hydroxylated α-cristobalite SiO₂(101) with 4.9 single silanols per nm², reaction O-AlMe2* + H → O-AlMe(CH2)* + H2 (hydrogen abstraction by a radical; following O-H* + AlMe3 → O-AlMe2* + CH4; the grafted Al is bonded to one O and one OH of the surface), 1.63 nm² surface cell
functional: HSE06-D3(BJ)//r2SCAN+rVV10
remark: not checked against measurements
activation energy with respect to the adsorbed reactant: 0.28 eV
transition state energy with respect to the isolated reactants: 0.26 eV
backward barrier from the adsorbed products: 0.44 eV
overall kinetic barrier for reaction and desorption (largest cumulative climb between any state and a later one): 0.28 eV

Si(111), with one H on each top Si atom, etch step (*Si)SiHF2 → *SiF + SiHF(g) (SiHF leaving), 1.15 nm² cell
functional: RPBE//r2SCAN+rVV10
remark: r2SCAN+rVV10 missed its lab check on barriers; the products lie above the transition state; the saddle covers only part of the step; the saddle may be that of another motion
ΔE‡: 2.31 eV
overall barrier height with desorption, max(Ej − Ei) for state j after state i: 2.31 eV